We ran r2SCAN on HSE06 geometries on Nb on Hf's site next to interstitial N in monoclinic HfO2 (P21/c) (charge -1, spin 1/2, about C1 symmetry, nucleus: Hf with 7 O at 2.03 to 2.86 Å and 1 N at 2.18 Å, 3.53 Å from the atom with the most spin) (remark: hardly checked against measurements for such a metal; this charge is never the stable one; the isotropic part lacks core polarization) and found that its isotropic ¹⁷⁷Hf hyperfine coupling a is 28.6 MHz and its axial ¹⁷⁷Hf hyperfine coupling b (A∥ = a + 2b) is 0.61 MHz.